{"formula": "GaZnY₂", "sg": "Fm3̄m, cubic", "xc": "DFT (r2SCAN)", "shear modulus μ [GPa]": 44.4, "E [GPa]": 110, "Poisson coefficient": 0.24, "calculated density [g/cm^3]": 5.75, "K [GPa]": 69.4, "A^U": 0.68}
{"formula": "Nb2Ge", "sg": "I4/mmm", "xc": "DFT (r2SCAN)", "shear modulus μ [GPa]": 54.0, "E [GPa]": 147, "Poisson coefficient": 0.36, "calculated density [g/cm^3]": 8.30, "K [GPa]": 178, "A^U": 5.3}